RPBE predicts that high-Σ asymmetric grain boundary in fcc Cu (Σ75, 52.2°, planes (3 4̄ 0)/(2 1̄1 10)) with interstitial F (site ranked 9 of 62 from the most stable by a learned potential, 1.04 solute atoms per nm²) (remark: not checked against measurements) has a segregation energy relative to the most stable bulk Cu site (negative = bound) of -0.81 eV.